With LDA, we obtain for Mg3Y3AuSi2 [P-62m] a D(E) averaged from about 0.2 eV below to about 0.2 eV above EF of 0.288 states/eV per atom.
With AM05, we obtain for MgScS2 [R-3m, #166] a D(E) averaged from about 0.2 eV below to about 0.2 eV above EF of 0.417 states/eV per atom and a mean Fermi speed of 4.675 10⁵ m/s.
Calculations on TiNb2Cr [P4/mmm, #123] with GGA-PBEsol yield a D(E) averaged from about 0.2 eV below to about 0.2 eV above EF of 1.494 states/eV per atom and a mean Fermi speed of 3.466 10⁵ m/s.
With HSE, we obtain for YPd [Cmcm, #63] (+1.2% uniaxial strain along [010]) a D(E) averaged from about 0.2 eV below to about 0.2 eV above EF of 0.558 states/eV per atom, a mean Fermi speed of 5.502 10⁵ m/s, a strain-induced change in total energy of 0.711 meV atom⁻¹ and a uniaxial normal stress (compression negative) of 0.885 GPa.
With MS-B86bl, we obtain for SrCd2Ga2 [I4/mmm, #139] a D(E) averaged from about 0.2 eV below to about 0.2 eV above EF of 0.349 states/eV per atom.
With r²SCAN+SOC, we obtain for SrNb2Au2 [I4/mmm, #139] a D(E) averaged from about 0.2 eV below to about 0.2 eV above EF of 0.970 states/eV per atom.
With rVV10, we obtain for CuAl3 [Pm-3n, #223] a D(E) averaged from about 0.2 eV below to about 0.2 eV above EF of 0.398 states/eV per atom.
Calculations on Ta4W2Ti3 [P-3m1] with MS0 yield a D(E) averaged from about 0.2 eV below to about 0.2 eV above EF of 1.404 states/eV per atom.
Calculations on MoSi2-type Ti2Zn with GGA-PBEsol yield a D(E) averaged from about 0.2 eV below to about 0.2 eV above EF of 1.000 states/eV per atom, a mean Fermi speed of 2.752 10⁵ m/s, an unscreened plasma energy averaged over polarisation directions of 3.995 eV, an in-plane Drude plasma frequency of 4.043 eV, an intraband plasma frequency ωp (E ∥ c) of 3.899 eV and an orientationally averaged ρλ figure of merit of 9.803 10⁻¹⁶ Ω m².
Calculations on Nb2TiSiC4 [P3m1] (+3% shear strain between [1-100] and [0001]) with LAK yield a D(E) averaged from about 0.2 eV below to about 0.2 eV above EF of 0.425 states/eV per atom.
With HSE, we obtain for NbNi2Si2 [I4/mmm, #139] a D(E) averaged from about 0.2 eV below to about 0.2 eV above EF of 0.289 states/eV per atom, a G_VRH of 96.07 GPa, a Hill-averaged Young's modulus of 250.4 GPa, an elastic tensor component C11 of 301.0 GPa, an elastic tensor component C12 of 160.1 GPa and an elastic tensor component C13 of 162.9 GPa.
With rVV10, we obtain for 1T-vanadium(IV) selenide (+1.6% biaxial strain in the (0001) plane, other dimensions held) a D(E) averaged from about 0.2 eV below to about 0.2 eV above EF of 0.625 states/eV per atom, a mean Fermi speed of 1.920 10⁵ m/s, a spin polarization ratio near the Fermi energy of 40.59 %, a maximum local spin moment of 1.020 μB, a strain-induced change in total energy of 3.357 meV atom⁻¹ and an average in-plane normal stress (+ tensile, − compressive) of 1.508 GPa.